| Formula | Method | Result |
|---|---|---|
| cubic C(111) on a hexagonal MgMoN2(0001) substrate | r2SCAN+rVV10 | shortest distance across 2.11 Å |
| P42/nmc Zn3P2(001) on P-43m Cu3NbS4(100) | r2SCAN+rVV10 | shortest distance across 2.24 Å |
| P63/mmc MnBi(10-10) on I4/mmm Ba2ZnN2(001), fit 2 | r2SCAN+rVV10 | shortest distance across 3.59 Å; interface dipole 2.50 eV |
| I-4 Ni3P(110) on F-43m ZnS(110) | r2SCAN+rVV10 | shortest distance across 2.20 Å; interface dipole -0.261 eV |
| monoclinic MoTe2(001) on a hexagonal MoSe2(0001) substrate | r2SCAN+rVV10 | shortest distance across 3.63 Å; interface dipole -0.0521 eV |
| cubic LaMg(111) on a cubic HfO2(111) substrate, lattice match 3 | r2SCAN+rVV10 | shortest distance across 2.01 Å; interface dipole 0.217 eV |
| cubic Ag(110) on a rhombohedral KBiS2(10-14) substrate | r2SCAN+rVV10 | shortest distance across 2.55 Å; interface dipole 0.800 eV |
| hexagonal Zn(0001) on a tetragonal AgInTe2(110) substrate | r2SCAN+rVV10 | shortest distance across 2.72 Å; interface dipole -0.575 eV |
| hexagonal YSi2(10-10) on a cubic CoAl2O4(100) substrate | r2SCAN+rVV10 | shortest distance across 2.18 Å; interface dipole -1.10 eV |
| cubic Yb(110) on a cubic BaO(100) substrate, lattice match 2 | r2SCAN+rVV10 | shortest distance across 2.15 Å; interface dipole 2.03 eV |
| cubic TiN(100) on a rhombohedral RbLaSe2(10-14) substrate | r2SCAN+rVV10 | shortest distance across 2.61 Å; interface dipole 0.0630 eV |
| P42/mnm IrO2(100) on Pnma Zr3N4(100) | r2SCAN+rVV10 | shortest distance across 1.84 Å; interface dipole 1.48 eV |
| monoclinic Ta2O5(111) on a SiO2(110) [I-42d] substrate | r2SCAN+rVV10 | shortest distance across 1.67 Å |
| hexagonal YSi2(10-11) on an orthorhombic ZrO2(100) substrate | r2SCAN+rVV10 | shortest distance across 1.69 Å; interface dipole -0.0591 eV |
| cubic Al(110) on a tetragonal CuGaTe2(110) substrate | r2SCAN+rVV10 | shortest distance across 2.43 Å; interface dipole -0.382 eV |
| TaN(10-10) [P-6m2] on a hexagonal CuScO2(10-10) substrate | r2SCAN+rVV10 | shortest distance across 2.14 Å; interface dipole 0.758 eV |